Calculated properties

Compound; Symmetry; Case; Theory; Formation energy [eV/atom]
La2ON; R-3m, #166; -; r2SCAN; -2.38
AgMg2InTe4; I-42m, #121; -; r2SCAN; -0.71
SmRh3B2; P6/mmm, #191; -; r2SCAN; -0.75
LaIr2Al2; P4/nmm; -; r2SCAN; -0.97
Cu3Au-type TiIr3; -; -; PBE; -0.72
LaZr2Mo6; P-3m1, #164; -; PBE; 0.04
SrIr2; Fd-3m, #227; spin-paired calculation; r2SCAN; -0.32
Hf2Br6Cl; P-1, #2; -; vdW-DF-cx; -1.42
BaTh3Si4; Pmmn, #59; -; PBE; -0.61
NaHf2Pd2; I4/mmm, #139; spin-paired calculation; r2SCAN; -0.43
Ba2PdAu; P2_1/m, #11; -; r2SCAN; -0.68
MgFe2Ge2; I4/mmm, #139; -; r2SCAN; 0.00
Sm3Sc3Pd2Pt; P-62m; -; BEEF-vdW; -0.67
Li8HgCd3Cl16; C2/m; -; r2SCAN+rVV10; -1.72
ScPdAl2; Cmcm; -; r2SCAN; -0.80
Ba3PdO; R-3c; -; r2SCAN+rVV10; -1.33